Calculated properties

r²SCAN with HSE06 band edges gives vanadium digermanide on top of InAlAs2(110) (remark: this method failed its lab check) an electron barrier of 0.62 eV and a hole barrier of 0.74 eV.
r²SCAN+rVV10 predicts that a lanthanum oxyorthosilicate (100) [P21/c]/Ca3VN3(100) [Cmcm] junction has a work of separation of 1.02 J/m², a shortest distance across of 2.28 Å and an interface dipole of -0.50 eV.
In experiments on the interface of Ge with AlAs, the valence band offset is 0.95 eV (Ge's edge is the higher). r²SCAN+rVV10 with HSE06 band edges gives germanium(110) [Fd-3m] deposited on aluminum arsenide (110) [F-43m] a valence offset (film less substrate) of 1.30 eV.
DFT (r2SCAN) gives NiAs2 on AlGaN2(000-1) an interface energy of 2.04 J/m².
r²SCAN+rVV10 with HSE06 band edges gives TiAlN2(001) [P4/mmm] [rock salt (100)] on indium arsenide (110) [F-43m] (remark: this method failed a lab check: a barrier's change between two metals on one substrate) an electron barrier of -0.41 eV and a hole barrier of 0.70 eV.
r²SCAN+rVV10 with dielectric-dependent hybrid r²SCAN band edges gives zinc tin arsenide (100) [I-42d] deposited on magnesium silicon arsenide (001) [I-42d] (remark: not checked against measurements) a valence offset (film less substrate) of 0.57 eV and a conduction offset (film less substrate) of -0.78 eV.
r²SCAN with HSE06 band edges predicts that PdSn on 3C-SiC(001) (remark: this method failed its lab check) has an electron barrier of 0.60 eV and a hole barrier of 1.62 eV.
r²SCAN+rVV10 gives 2L-BiSe2 (remark: this method failed a lab check: work of separation) a work of separation of 0.344 J/m².